* monoclinic Na6Ni3MnSb2O12 (P2): r2SCAN+U hole eff. mass (15° from bc-plane normal) 9.8 m_e, b-axis hole mass m_h,b 9.8 m_e, hole eff. mass (15° from c) 16 m_e
* La2Pt2Si (Immm): r2SCAN calculated electronic band gap E_g with SOC included 0.00 eV
* rhombohedral LiBa3RuO6 (R-3c): r2SCAN formation energy -2.4 eV atom⁻¹
* cubic Bi13O20 (I23): r2SCAN magnetic polarization J 0.021 T